- amorphous As39Ge9Se52: r²SCAN+rVV10 (remark: a learned potential made the glass; this method failed its lab check; its conductivities tend to be low) thermal conductivity at 100 K from Allen-Feldman theory 0.133 W/(m·K), thermal conductivity at 150 K from Allen-Feldman theory 0.141 W/(m·K), thermal conductivity at 200 K from Allen-Feldman theory 0.145 W/(m·K), thermal conductivity at 250 K from Allen-Feldman theory 0.147 W/(m·K), thermal conductivity at 400 K from Allen-Feldman theory 0.149 W/(m·K), thermal conductivity at 500 K from Allen-Feldman theory 0.150 W/(m·K)
- amorphous Nb0.11Te0.89O2.055: r²SCAN+rVV10 (remark: a learned potential made the glass) minimum thermal conductivity κ_min at room temperature from the Cahill model 0.57 W/(m·K), high-temperature amorphous limit of thermal conductivity (Cahill–Pohl) 0.60 W/(m·K), longitudinal sound velocity v_l 3.17 km s⁻¹, transverse acoustic velocity 1.79 km s⁻¹
- amorphous Ta2O5-Y2O3 (29 mol% Y2O3, balance Ta2O5): r²SCAN+rVV10 (remark: a learned potential made the glass) minimum thermal conductivity κ_min at room temperature from the Cahill model 0.78 W/(m·K), high-temperature amorphous limit of thermal conductivity (Cahill–Pohl) 0.85 W/(m·K), longitudinal sound velocity v_l 4.13 km s⁻¹, transverse acoustic velocity 2.31 km s⁻¹
- amorphous Hf65Si22Y13 oxide: r²SCAN+rVV10 (remark: a learned potential made the glass) harmonic specific heat at 100 K 0.134 J/g·K, harmonic specific heat at 150 K 0.200 J/g·K, harmonic specific heat at 200 K 0.252 J/g·K, harmonic specific heat at 250 K 0.292 J/g·K, harmonic specific heat at room temperature 0.322 J/g·K, harmonic specific heat at 400 K 0.363 J/g·K